Simulation summary

AgIn2SbTe2 [I-4m2] was studied in HSE06 with spin-orbit coupling where it matters, at 300 K, where its HSE06 density-of-states hole mass m_dh equals 0.30 mₑ.
CuHg2AlTe4 [Pmn21] was studied in HSE06 with spin-orbit coupling where it matters, at 300 K, where its HSE06 density-of-states hole mass m_dh equals 0.38 mₑ.
Within HSE06 with spin-orbit coupling where it matters, at 300 K, BaAg2GeS4 [I-42m] is found to have a HSE06 density-of-states hole mass m_dh of 0.57 mₑ.
Zn2Ge2AsP3 [C2] was studied in HSE06 with spin-orbit coupling where it matters, at 300 K, where its HSE06 density-of-states hole mass m_dh equals 0.41 mₑ.
silver tetrathioarsenate [Pmn21] was studied in HSE06 with spin-orbit coupling where it matters, at 300 K, where its HSE06 density-of-states hole mass m_dh equals 3.14 mₑ.
CdGaSbSe [R3m] (carriers: holes) was studied in HSE06 with spin-orbit coupling where it matters, at 300 K, where its HSE06 density-of-states hole mass m_dh equals 0.25 mₑ.
BaAs2 [Pc] was studied in HSE06 with spin-orbit coupling where it matters, at 300 K, where its HSE06 density-of-states hole mass m_dh equals 2.41 mₑ.
ZnHfN2 [P3m1] was studied in HSE06 with spin-orbit coupling where it matters, at 300 K, where its HSE06 density-of-states hole mass m_dh equals 0.62 mₑ.
Within HSE06 with spin-orbit coupling where it matters, at 300 K, Ga3AlP4 [I-42m] is found to have a HSE06 density-of-states hole mass m_dh of 0.96 mₑ.
Zn2GeSiP4 [I-4] was studied in HSE06 with spin-orbit coupling where it matters, at 300 K, where its HSE06 density-of-states hole mass m_dh equals 0.58 mₑ.
Cu2GeTe2Se [Cmc21] was studied in HSE06 with spin-orbit coupling where it matters, at 300 K, where its HSE06 density-of-states hole mass m_dh equals 0.60 mₑ.
Within HSE06 with spin-orbit coupling where it matters, at 300 K, MgHfN2 [I41/amd] is found to have a HSE06 density-of-states hole mass m_dh of 0.76 mₑ.
CuGa2AsSe2 [I-4m2] was studied in HSE06 with spin-orbit coupling where it matters, at 300 K, where its HSE06 density-of-states hole mass m_dh equals 0.49 mₑ.
Within HSE06 with spin-orbit coupling where it matters, at 300 K, Cu2ZnGeTe2S2 [C2] is found to have a HSE06 density-of-states hole mass m_dh of 0.63 mₑ.
Within HSE06 with spin-orbit coupling where it matters, at 300 K, Cu2Ga2Te3S [C2] is found to have a HSE06 density-of-states hole mass m_dh of 0.55 mₑ.
Within HSE06 with spin-orbit coupling where it matters, at 300 K, Al2BiAs [P-4m2] is found to have a HSE06 density-of-states hole mass m_dh of 0.15 mₑ.
Within HSE06 with spin-orbit coupling where it matters, at 300 K, InSbSe [Pnma] is found to have a HSE06 density-of-states hole mass m_dh of 0.86 mₑ.
BeTe [F-43m] was studied in HSE06 with spin-orbit coupling where it matters, at 300 K, where its HSE06 density-of-states hole mass m_dh equals 0.64 mₑ.
CuCd2GaTe4 [I-4] (carriers: holes) was studied in HSE06 with spin-orbit coupling where it matters, at 300 K, where its HSE06 density-of-states hole mass m_dh equals 0.69 mₑ.
BeZnSi2P4 [I-4] was studied in HSE06 with spin-orbit coupling where it matters, at 300 K, where its HSE06 density-of-states hole mass m_dh equals 0.99 mₑ.
BaCdP [C2/m] was studied in HSE06 with spin-orbit coupling where it matters, at 300 K, where its HSE06 density-of-states hole mass m_dh equals 2.23 mₑ.
Tl2Cu2Hf3Se8 [C2/m] was studied in HSE06 with spin-orbit coupling where it matters, at 300 K, where its HSE06 density-of-states hole mass m_dh equals 1.25 mₑ.
chalcopyrite AgInS2 [I-42d] was studied in HSE06 with spin-orbit coupling where it matters, at 300 K, where its HSE06 density-of-states hole mass m_dh equals 0.92 mₑ.
Cu2HgSiTe2Se2 [C2] was studied in HSE06 with spin-orbit coupling where it matters, at 300 K, where its HSE06 density-of-states hole mass m_dh equals 0.38 mₑ.
BaCdAsF [P4/nmm] was studied in HSE06 with spin-orbit coupling where it matters, at 300 K, where its HSE06 density-of-states hole mass m_dh equals 1.07 mₑ.
Within HSE06 with spin-orbit coupling where it matters, at 300 K, NaCl-type barium monosulfide is found to have a HSE06 density-of-states hole mass m_dh of 1.80 mₑ.
Within HSE06 with spin-orbit coupling where it matters, at 300 K, Ag2CdGeS4 [I-4] is found to have a HSE06 density-of-states hole mass m_dh of 3.59 mₑ.
Tl2Cu2SnTe4 [Fmm2] was studied in HSE06 with spin-orbit coupling where it matters, at 300 K, where its HSE06 density-of-states hole mass m_dh equals 1.04 mₑ.